With PBEsol, we obtain for tetragonal CuGaBr4 (space group I-4, #82) a formation energy of -0.79 eV per atom.

Calculations on orthorhombic MgHg2Be2Te5 (space group Imm2, #44) with r2SCAN yield a formation energy of -0.41 eV per atom.

Calculations on InGa4Sb2As3 (space group Imm2) with PET-OMat-S (machine-learned potential) yield a formation energy of -0.21 eV per atom.

With PBEsol, we obtain for rhombohedral HfTiC (space group R3m, #160) a formation energy of -0.71 eV per atom.

Calculations on TaNbNiAl5 (space group Pmm2) with optPBE-vdW yield a formation energy of -0.32 eV per atom.

Calculations on monoclinic SrAg2S2 (space group C2/c, #15) with r2SCAN yield a formation energy of -1.03 eV per atom.

Calculations on tetragonal AuAg4 (space group I4/m, #87) with PBEsol yield a formation energy of -0.03 eV per atom.

Calculations on Ba2Sr2LiZn (space group Amm2) with PET-OMat-S (machine-learned potential) yield a formation energy of -0.06 eV per atom.

With AM05, we obtain for La2Rh4FeBi3 (space group P-4m2) (remark: not the ground state) a formation energy of -0.39 eV per atom.

With PET-OMAD-S (machine-learned potential), we obtain for monoclinic GaB5N3As3 (space group Cm, #8) a formation energy of -0.27 eV per atom.

With MACE-MPA-0 (machine-learned potential), we obtain for La3Zn2N3P2 (space group I4/mmm) a formation energy of -0.96 eV per atom.

With SevenNet-l3i5 (machine-learned potential), we obtain for orthorhombic B4NP2As (space group Pmm2, #25) (remark: doubtful: it relaxed to a cell whose proportions differ from the given one's by over 8%) a formation energy of -0.08 eV per atom.

Calculations on monoclinic Ag2In2STe3 (space group C2, #5) with r2SCAN+D3(BJ) (remark: doubtful: it includes the strain energy of another functional's geometry) yield a formation energy of -0.39 eV per atom.

With r2SCAN, we obtain for cubic LiBaCoH6 (space group F-43m, #216) a formation energy of -0.42 eV per atom.

Calculations on orthorhombic Mg3SSe2 (space group Immm, #71) with r2SCAN yield a formation energy of -1.52 eV per atom.

Calculations on triclinic C10H7P3 (space group P-1, #2) with MS0 (remark: doubtful: it includes the strain energy of another functional's geometry) yield a formation energy of 0.11 eV per atom.